Relaxed structures from a DFT study of CoCp(CO)2 adsorbed on Si-terminated CoSi2(111) precovered with 2.7 N(CH3)2 per nm²

They can include metastable forms and reference structures, such as a clean host or a free molecule. Learned potentials proposed many of the starting structures, and made any amorphous part.

A slab (C15Co49H29N4O2Si96), relaxed in rev-vdW-DF2 with the first 72 atoms held:
195
Lattice="13.1029 0 0 -6.5515 11.3475 0 0 0 35" pbc="T T F"
Si 4.368 0 6
Si 10.919 0 6
Si 1.092 1.891 6
Si 7.643 1.891 6
Si -2.184 3.783 6
Si 4.368 3.783 6
Si 1.092 5.674 6
Si 7.643 5.674 6
Si -2.184 7.565 6
Si 4.368 7.565 6
Si -5.46 9.456 6
Si 1.092 9.456 6
Co 2.184 0 6.772
Co 8.735 0 6.772
Co -1.092 1.891 6.772
Co 5.46 1.891 6.772
Co 2.184 3.783 6.772
Co 8.735 3.783 6.772
Co -1.092 5.674 6.772
Co 5.459 5.674 6.772
Co -4.368 7.565 6.772
Co 2.184 7.565 6.772
Co -1.092 9.456 6.772
Co 5.459 9.456 6.772
Si 0 0 7.544
Si 6.551 0 7.544
Si 3.276 1.891 7.544
Si 9.827 1.891 7.544
Si 0 3.783 7.544
Si 6.551 3.783 7.544
Si -3.276 5.674 7.544
Si 3.276 5.674 7.544
Si 0 7.565 7.544
Si 6.551 7.565 7.544
Si -3.276 9.456 7.544
Si 3.276 9.456 7.544
Si 2.184 0 9.088
Si 8.735 0 9.088
Si -1.092 1.891 9.088
Si 5.46 1.891 9.088
Si 2.184 3.783 9.088
Si 8.735 3.783 9.088
Si -1.092 5.674 9.088
Si 5.459 5.674 9.088
Si -4.368 7.565 9.088
Si 2.184 7.565 9.088
Si -1.092 9.456 9.088
Si 5.459 9.456 9.088
Co 0 0 9.861
Co 6.551 0 9.861
Co 3.276 1.891 9.861
Co 9.827 1.891 9.861
Co 0 3.783 9.861
Co 6.551 3.783 9.861
Co -3.276 5.674 9.861
Co 3.276 5.674 9.861
Co 0 7.565 9.861
Co 6.551 7.565 9.861
Co -3.276 9.456 9.861
Co 3.276 9.456 9.861
Si 4.368 0 10.633
Si 10.919 0 10.633
Si 1.092 1.891 10.633
Si 7.643 1.891 10.633
Si -2.184 3.783 10.633
Si 4.368 3.783 10.633
Si 1.092 5.674 10.633
Si 7.643 5.674 10.633
Si -2.184 7.565 10.633
Si 4.368 7.565 10.633
Si -5.46 9.456 10.633
Si 1.092 9.456 10.633
Si 0.006 0.015 12.183
Si 6.559 0.024 12.179
Si 3.289 1.881 12.181
Si 9.831 1.88 12.182
Si -0.018 3.781 12.178
Si 6.536 3.789 12.178
Si -3.262 5.686 12.182
Si 3.288 5.694 12.175
Si 0.01 7.551 12.176
Si 6.568 7.552 12.179
Si -3.286 9.454 12.182
Si 3.254 9.465 12.176
Co 1.107 1.917 12.946
Co 7.652 1.921 12.95
Co 10.895 3.78 12.946
Co 1.108 5.645 12.942
Co 7.665 5.655 12.949
Co 4.387 7.598 12.936
Co 1.059 9.467 12.944
Co 7.621 9.456 12.948
Co -2.168 11.327 12.943
Co 4.341 3.791 12.954
Co -2.166 7.583 12.952
Co 4.377 11.328 12.953
Si 2.186 0.002 13.68
Si 8.731 0.006 13.69
Si -1.091 1.889 13.688
Si 5.459 1.899 13.687
Si -1.085 5.672 13.689
Si 5.463 5.683 13.676
Si -4.359 7.565 13.692
Si 2.185 7.569 13.657
Si 2.181 3.779 13.788
Si 8.739 3.784 13.784
Si -1.1 9.458 13.785
Si 5.465 9.465 13.784
Si 10.895 3.769 15.246
Si 1.152 5.632 15.24
Si 7.659 5.65 15.25
Si 4.382 7.629 15.234
Si 1.029 9.444 15.241
Si -2.167 11.317 15.247
Si 1.12 1.934 15.255
Si 7.63 1.933 15.251
Si 4.299 3.824 15.251
Si -2.125 7.574 15.255
Si 7.604 9.453 15.252
Si 4.357 11.298 15.255
Co 2.188 7.575 15.926
Co 5.432 1.936 15.974
Co 12.009 1.857 15.974
Co -1.04 5.655 15.979
Co 5.457 5.704 15.956
Co -4.328 7.557 15.98
Co -4.367 11.343 15.964
Co 2.153 11.34 15.979
Co 8.743 3.784 16.237
Co -1.103 9.461 16.245
Co 5.464 9.461 16.248
Co 2.176 3.776 16.258
Si 6.534 0.088 16.62
Si 9.869 1.842 16.607
Si -3.19 5.703 16.613
Si 6.623 7.529 16.62
Si 0.071 0.047 16.651
Si 3.285 1.805 16.664
Si -0.083 3.726 16.675
Si 6.448 3.816 16.691
Si 3.319 5.779 16.697
Si 0.078 7.487 16.701
Si 3.164 9.446 16.701
Si -3.353 9.487 16.654
N 7.621 3.794 18.086
N 2.745 4.761 18.103
N -0.533 8.493 18.095
N 4.338 9.455 18.099
H 10.874 0.217 18.375
H 7.603 1.684 18.362
H 4.564 3.693 18.37
H 0.907 5.793 18.379
H 7.651 5.905 18.366
H 4.377 7.346 18.37
H -2.343 7.41 18.375
H 1.268 9.593 18.369
C 7.711 2.605 18.945
C 7.744 4.98 18.947
C 3.733 4.094 18.962
C 1.673 5.272 18.967
C -1.608 7.977 18.957
C 4.448 8.269 18.958
C 0.433 9.192 18.956
C 4.428 10.643 18.959
H 8.728 4.973 19.447
H 8.692 2.592 19.451
H 3.256 3.255 19.497
H 1.188 4.433 19.494
H 5.425 8.276 19.473
H -2.12 8.819 19.45
H -0.069 10.029 19.47
H 5.408 10.659 19.466
H 6.915 2.63 19.713
H 4.136 4.81 19.705
H 6.954 4.969 19.721
H 2.088 5.973 19.716
H -1.185 7.311 19.733
H 3.643 8.274 19.718
H 0.833 8.496 19.719
H 3.629 10.618 19.725
O -1.94 10.867 21.611
O -3.304 7.049 22.387
C -2.639 10.383 22.399
C -3.463 8.093 22.864
H 6.643 10.411 23.502
Co -3.691 9.655 23.558
H 1.973 0.973 23.865
C -5.588 10.342 24.145
C -4.599 11.343 24.34
C -5.183 9.207 24.91
H 7.402 8.253 24.951
C -3.618 10.852 25.285
H 3.806 0.05 25.631
C -3.983 9.539 25.642
H -3.443 8.877 26.314

A slab (C15Co49H29N4O2Si96), relaxed in rev-vdW-DF2 with the first 72 atoms held:
195
Lattice="13.1029 0 0 -6.5515 11.3475 0 0 0 35" pbc="T T F"
Si 4.368 0 6
Si 10.919 0 6
Si 1.092 1.891 6
Si 7.643 1.891 6
Si -2.184 3.783 6
Si 4.368 3.783 6
Si 1.092 5.674 6
Si 7.643 5.674 6
Si -2.184 7.565 6
Si 4.368 7.565 6
Si -5.46 9.456 6
Si 1.092 9.456 6
Co 2.184 0 6.772
Co 8.735 0 6.772
Co -1.092 1.891 6.772
Co 5.46 1.891 6.772
Co 2.184 3.783 6.772
Co 8.735 3.783 6.772
Co -1.092 5.674 6.772
Co 5.459 5.674 6.772
Co -4.368 7.565 6.772
Co 2.184 7.565 6.772
Co -1.092 9.456 6.772
Co 5.459 9.456 6.772
Si 0 0 7.544
Si 6.551 0 7.544
Si 3.276 1.891 7.544
Si 9.827 1.891 7.544
Si 0 3.783 7.544
Si 6.551 3.783 7.544
Si -3.276 5.674 7.544
Si 3.276 5.674 7.544
Si 0 7.565 7.544
Si 6.551 7.565 7.544
Si -3.276 9.456 7.544
Si 3.276 9.456 7.544
Si 2.184 0 9.088
Si 8.735 0 9.088
Si -1.092 1.891 9.088
Si 5.46 1.891 9.088
Si 2.184 3.783 9.088
Si 8.735 3.783 9.088
Si -1.092 5.674 9.088
Si 5.459 5.674 9.088
Si -4.368 7.565 9.088
Si 2.184 7.565 9.088
Si -1.092 9.456 9.088
Si 5.459 9.456 9.088
Co 0 0 9.861
Co 6.551 0 9.861
Co 3.276 1.891 9.861
Co 9.827 1.891 9.861
Co 0 3.783 9.861
Co 6.551 3.783 9.861
Co -3.276 5.674 9.861
Co 3.276 5.674 9.861
Co 0 7.565 9.861
Co 6.551 7.565 9.861
Co -3.276 9.456 9.861
Co 3.276 9.456 9.861
Si 4.368 0 10.633
Si 10.919 0 10.633
Si 1.092 1.891 10.633
Si 7.643 1.891 10.633
Si -2.184 3.783 10.633
Si 4.368 3.783 10.633
Si 1.092 5.674 10.633
Si 7.643 5.674 10.633
Si -2.184 7.565 10.633
Si 4.368 7.565 10.633
Si -5.46 9.456 10.633
Si 1.092 9.456 10.633
Si 3.297 1.921 12.182
Si 9.806 1.883 12.177
Si 0.004 3.801 12.175
Si 6.56 3.801 12.186
Si 3.291 5.662 12.184
Si 9.8 5.676 12.176
Si -0.023 7.564 12.177
Si 6.534 7.565 12.187
Si 3.281 9.429 12.186
Si -3.264 9.485 12.18
Si -6.535 11.337 12.179
Si 0.012 11.334 12.178
Co 4.388 0.039 12.949
Co 1.099 1.903 12.908
Co 10.908 3.779 12.902
Co 1.104 5.697 12.939
Co -2.223 7.569 12.94
Co -5.44 9.441 12.947
Co 4.372 11.339 12.906
Co 7.618 1.889 12.95
Co 4.404 3.792 12.995
Co 7.628 5.701 12.987
Co 4.356 7.539 12.993
Co 1.102 9.427 12.95
Si 2.193 0.016 13.682
Si -1.089 1.885 13.667
Si 2.188 3.794 13.683
Si 8.732 3.781 13.685
Si -1.107 5.676 13.659
Si -1.097 9.459 13.669
Si 5.461 9.454 13.682
Si 2.184 11.338 13.677
Si 5.469 1.901 13.803
Si 5.468 5.679 13.816
Si 2.185 7.548 13.79
Si 8.724 7.571 13.79
Si 4.381 0.038 15.25
Si 10.919 0.002 15.198
Si 1.078 1.913 15.202
Si -2.156 3.738 15.182
Si 1.039 5.693 15.237
Si -2.245 7.543 15.236
Si 1.094 9.387 15.247
Si -5.429 9.454 15.248
Si 7.639 1.86 15.255
Si 4.385 3.776 15.299
Si 7.673 5.69 15.289
Si 4.318 7.54 15.309
Co -1.124 5.663 15.941
Co -1.115 9.45 15.944
Co 2.171 0.023 15.977
Co 12.018 1.864 15.977
Co 2.177 3.818 15.972
Co 8.767 3.767 15.978
Co 5.467 9.463 15.972
Co 2.16 11.322 15.969
Co 5.452 1.905 16.246
Co 5.502 5.686 16.223
Co 2.175 7.542 16.212
Co -4.354 7.559 16.245
Si 3.171 1.92 16.638
Si 9.855 1.864 16.627
Si -0.02 3.765 16.623
Si 6.649 3.787 16.599
Si 6.55 7.664 16.614
Si -3.27 9.534 16.613
Si 3.323 9.529 16.625
Si 0.001 0.001 16.68
Si 3.243 5.629 16.721
Si -0.112 7.563 16.658
Si 0.026 11.247 16.683
Si -3.194 5.543 16.758
N 6.023 0.897 18.102
N 4.393 5.641 18.129
N -3.794 6.608 18.11
N 1.003 7.538 18.094
H 7.878 1.907 18.366
H 4.417 3.535 18.399
H 0.957 5.425 18.357
H 7.474 5.578 18.389
H -1.973 7.673 18.368
H 4.314 7.749 18.404
H 1.068 9.645 18.362
H -2.373 11.222 18.386
C 4.943 0.402 18.967
C 7.041 1.522 18.959
C 4.507 4.456 18.988
C 8.231 6.112 18.977
C 0.998 6.344 18.954
C 4.517 6.836 18.976
C -2.816 7.299 18.962
C 1.102 8.723 18.955
H 5.534 6.897 19.397
H 4.465 1.248 19.49
H 6.592 2.355 19.525
H 5.484 4.461 19.502
H 7.756 6.966 19.49
H -3.299 8.16 19.456
H 2.056 8.705 19.508
H 1.901 6.328 19.583
H 0.117 6.359 19.623
H 7.435 0.782 19.681
H 8.64 5.423 19.739
H -2.432 6.61 19.738
H 0.269 8.736 19.685
H -1.199 11.056 19.725
H 3.711 4.465 19.757
H 3.812 6.778 19.824
H 3.339 9.607 21.675
C 3.5 8.618 22.097
H 1.398 7.792 22.231
H 5.732 8.529 22.32
C 2.464 7.649 22.388
C 4.762 8.055 22.435
C 3.082 6.512 22.944
C 4.502 6.774 23.007
H 2.585 5.614 23.3
H 5.248 6.095 23.411
Co 3.514 8.203 24.126
C 2.802 9.658 24.718
O 2.324 10.64 25.107
C 3.981 7.701 25.71
O 4.298 7.366 26.772

A slab (C8Co48H24N4Si96), relaxed in rev-vdW-DF2 with the first 72 atoms held:
180
Lattice="13.1029 0 0 -6.5515 11.3475 0 0 0 30" pbc="T T F"
Si 4.368 0 6
Si 10.919 0 6
Si 1.092 1.891 6
Si 7.643 1.891 6
Si -2.184 3.783 6
Si 4.368 3.783 6
Si 1.092 5.674 6
Si 7.643 5.674 6
Si -2.184 7.565 6
Si 4.368 7.565 6
Si -5.46 9.456 6
Si 1.092 9.456 6
Co 2.184 0 6.772
Co 8.735 0 6.772
Co -1.092 1.891 6.772
Co 5.46 1.891 6.772
Co 2.184 3.783 6.772
Co 8.735 3.783 6.772
Co -1.092 5.674 6.772
Co 5.459 5.674 6.772
Co -4.368 7.565 6.772
Co 2.184 7.565 6.772
Co -1.092 9.456 6.772
Co 5.459 9.456 6.772
Si 0 0 7.544
Si 6.551 0 7.544
Si 3.276 1.891 7.544
Si 9.827 1.891 7.544
Si 0 3.783 7.544
Si 6.551 3.783 7.544
Si -3.276 5.674 7.544
Si 3.276 5.674 7.544
Si 0 7.565 7.544
Si 6.551 7.565 7.544
Si -3.276 9.456 7.544
Si 3.276 9.456 7.544
Si 2.184 0 9.088
Si 8.735 0 9.088
Si -1.092 1.891 9.088
Si 5.46 1.891 9.088
Si 2.184 3.783 9.088
Si 8.735 3.783 9.088
Si -1.092 5.674 9.088
Si 5.459 5.674 9.088
Si -4.368 7.565 9.088
Si 2.184 7.565 9.088
Si -1.092 9.456 9.088
Si 5.459 9.456 9.088
Co 0 0 9.861
Co 6.551 0 9.861
Co 3.276 1.891 9.861
Co 9.827 1.891 9.861
Co 0 3.783 9.861
Co 6.551 3.783 9.861
Co -3.276 5.674 9.861
Co 3.276 5.674 9.861
Co 0 7.565 9.861
Co 6.551 7.565 9.861
Co -3.276 9.456 9.861
Co 3.276 9.456 9.861
Si 4.368 0 10.633
Si 10.919 0 10.633
Si 1.092 1.891 10.633
Si 7.643 1.891 10.633
Si -2.184 3.783 10.633
Si 4.368 3.783 10.633
Si 1.092 5.674 10.633
Si 7.643 5.674 10.633
Si -2.184 7.565 10.633
Si 4.368 7.565 10.633
Si -5.46 9.456 10.633
Si 1.092 9.456 10.633
Si 3.297 1.921 12.182
Si 9.806 1.884 12.177
Si 0.004 3.802 12.175
Si 6.56 3.801 12.185
Si 3.291 5.662 12.184
Si 9.8 5.677 12.176
Si -0.023 7.564 12.177
Si 6.534 7.565 12.187
Si 3.28 9.429 12.186
Si -3.264 9.485 12.18
Si -6.535 11.337 12.179
Si 0.011 11.334 12.178
Co 4.388 0.039 12.949
Co 1.099 1.903 12.908
Co 7.617 1.889 12.95
Co 10.908 3.779 12.901
Co 1.104 5.698 12.939
Co -2.222 7.569 12.94
Co -5.44 9.441 12.947
Co 4.371 11.34 12.905
Co 4.404 3.792 12.994
Co 7.628 5.701 12.986
Co 4.356 7.539 12.992
Co 1.102 9.427 12.95
Si 2.193 0.017 13.681
Si -1.089 1.886 13.666
Si 2.188 3.794 13.683
Si 8.732 3.781 13.684
Si -1.106 5.676 13.658
Si -1.097 9.46 13.669
Si 5.461 9.454 13.681
Si 2.184 11.338 13.676
Si 5.469 1.901 13.802
Si 5.468 5.679 13.815
Si 2.185 7.549 13.79
Si 8.724 7.571 13.788
Si 4.381 0.038 15.249
Si 10.919 0.003 15.197
Si 1.079 1.914 15.201
Si -2.156 3.739 15.181
Si 1.039 5.693 15.236
Si -2.245 7.544 15.236
Si 1.093 9.386 15.246
Si -5.429 9.455 15.247
Si 7.639 1.86 15.254
Si 4.385 3.776 15.298
Si 7.673 5.69 15.287
Si 4.317 7.54 15.308
Co -1.123 5.665 15.94
Co -1.115 9.45 15.944
Co 2.171 0.024 15.976
Co 12.018 1.865 15.976
Co 2.178 3.82 15.972
Co 8.767 3.767 15.976
Co 5.466 9.463 15.97
Co 2.16 11.323 15.966
Co 5.452 1.905 16.245
Co 5.502 5.686 16.22
Co 2.175 7.542 16.213
Co -4.354 7.559 16.243
Si 3.17 1.92 16.638
Si 9.854 1.864 16.625
Si -0.02 3.765 16.622
Si 6.649 3.787 16.597
Si 6.551 7.665 16.611
Si -3.272 9.534 16.612
Si 3.322 9.529 16.622
Si 0 0.002 16.678
Si 3.244 5.63 16.72
Si -0.111 7.564 16.658
Si 0.026 11.246 16.682
Si -3.193 5.544 16.755
N 6.023 0.897 18.1
N 4.392 5.642 18.13
N -3.796 6.608 18.105
N 1.004 7.537 18.095
H 7.881 1.902 18.365
H 4.417 3.536 18.395
H 0.965 5.424 18.353
H 7.478 5.57 18.384
H -1.979 7.68 18.367
H 4.318 7.75 18.399
H 1.077 9.644 18.37
H -2.376 11.226 18.381
C 4.942 0.402 18.964
C 7.042 1.522 18.957
C 4.507 4.455 18.987
C 8.232 6.106 18.973
C 0.991 6.341 18.952
C 4.521 6.838 18.973
C -2.82 7.3 18.959
C 1.097 8.721 18.961
H 5.539 6.898 19.391
H 4.468 1.247 19.491
H 6.593 2.359 19.518
H 5.485 4.46 19.499
H 7.755 6.957 19.489
H -3.307 8.156 19.457
H 2.042 8.697 19.529
H 1.887 6.328 19.592
H 0.102 6.35 19.609
H 7.431 0.784 19.682
H 8.646 5.417 19.732
H -2.435 6.608 19.732
H 0.254 8.735 19.679
H -1.201 11.05 19.718
H 3.711 4.462 19.755
H 3.815 6.786 19.821
